Simulation summary

an additional Ar atom in a-TaN (in one cell, at the most stable site, with nearby atoms N 2.54, N 2.68, Ta 2.75, Ta 2.76, N 2.81, Ta 2.83, N 2.84, N 2.85, Ta 2.86, N 2.91, Ta 3.25, Ta 3.26, Ta 3.37, Ta 3.45, Ta 3.48 Å away) was studied in DFT (r2SCAN) (remark: a learned potential made the glass), where its atoms-in-molecules (AIM) net charge on the Ar atom equals -0.13 e, its approximate partial volume of Ar equals 9.8 Å³ and its largest shift in a host atom's position (one nitrogen atom) equals 0.25 Å. Within RPBE//r2SCAN+rVV10, the ligand transfer F* + Al(C2H5)3 → C2H5* + AlF(C2H5)2, which hands C2H5 to a top In atom (originally bonded to 6 F) on InF3(01-12) (1.17 nm² cell) (remark: not checked against measurements) is found to have an energy of adsorption before the reaction step (negative if bound) of -0.95 eV, a ΔE (separated reactants → separated products) of -0.70 eV, a reaction energy to the adsorbed products, referenced to the separated reactants, excluding desorption of -0.95 eV, an E$_{des}$ of the gaseous product of 0.24 eV and a ΔE$_r$ between separated reactants and separated products, surface in its lowest-lying structure found of -0.55 eV. a V_O–H complex near the Al$_2$O$_3$/GaN(0001) interface (2.7 Å into the amorphous Al2O3 from interface 1, the Ga face, (0001), of GaN against Al2O3) was studied in HISS (remark: one site in one model; includes a wider rearrangement of the stack; the same calculation in HSE06 missed its lab check), where its energy of the +1/-1 transition level relative to the valence-band edge of GaN equals 3.98 eV. Vanadium on the silicon site next to fluorine at an interstitial site in 4H-SiC (4H polytype, charge +1, spin 1/2, on the quasi-cubic site of Si, about C1 symmetry, nucleus: C with 3 Si at 1.85 to 1.87 Å and 1 V at 1.96 Å, 1.96 Å from the atom with the most spin) was studied in hybrid DFT (HSE06), where its carbon-13 contact hyperfine coupling equals -14.3 MHz, its anisotropic ¹³C HFC A$_{aniso}$ (A∥ = A$_{iso}$ + 2A_aniso) equals 2.21 MHz, its net unpaired spin inside the atomic Voronoi polyhedron equals -0.012 electrons, its PAW-sphere s spin population of the atom equals -0.002 electrons and its p-projected spin magnetization within the atom's PAW sphere equals -0.014 electrons. the reaction Ru(acac)2(CO)2* → Ru(acac)(CO)2* + acac* on Ru(10-15) precovered with 1.2 acac per nm² (1.69 nm² cell, acac: acetylacetonate) was studied in RPBE//rev-vdW-DF2 (remark: DFT didn't follow the whole path; the reactant is unbound in this method, so this means little; the top lies below the separated reactants or products), where its intrinsic activation energy of the surface step, from the adsorbed reactant equals -0.33 eV. Within harmonic transition-state theory on optB88-vdW//rev-vdW-DF2, the reaction SiH(CH3)3* → Si(CH3)3* + H* on Mo(110) precovered with 10.7 F per nm² (1.12 nm² cell) (remark: the same calculation in rev-vdW-DF2 missed its lab check on clean surfaces' barriers; the layer rearranges into a higher form than its reference, and a lower one may exist; the layer has a lower arrangement that the search missed; may be too fast, as any rise to the separated fragments isn't counted) is found to have a lg(k$_{fwd}$/s⁻¹) at 200 °C of 9.5, a lg(k$_{fwd}$/s⁻¹) at 300 °C of 9.9 and a lg(k$_{fwd}$/s⁻¹) at 400 °C of 10.2. Within RPBE//r2SCAN+rVV10, the reaction HBr(g) → HBr(surface, split or whole) on initially bare (110)-oriented rutile GeO$_2$ after a surface uptake of 1.9 × 10¹⁴ HBr/cm² (1.07 nm² cell) (remark: not checked against measurements; sensitive to the slab's thickness) is found to have a mean energy change of the reaction on going from zero to this coverage of -0.96 eV and an average ΔE of reaction over the coverage range from 0.9 per nm² to the present coverage of -0.94 eV. Within LAK with a full core hole on r2SCAN geometries, an O atom (neighbours Zn at 1.95 Å (which has 4 O), Zn at 2.00 Å (4 O), In at 2.10 Å (5 O), Zn at 2.45 Å (3 O); 3.34 Å from the defect) at an O vacancy (charge 0; the missing O was bonded to 1 In and 2 Zn; nearest metals Zn at 1.6 Å, Zn at 1.6 Å, In at 1.9 Å, Zn at 3.3 Å and Zn at 3.4 Å) in amorphous In-Zn-O with In:Zn = 1:2 (remark: such values missed their lab check; a learned potential made the glass) is found to have a shift in the O K-edge absorption threshold with respect to the same atom without the defect of -0.36 eV and a change in oxygen K-edge X-ray absorption centroid energy from that of the same atom without the defect of 0.03 eV.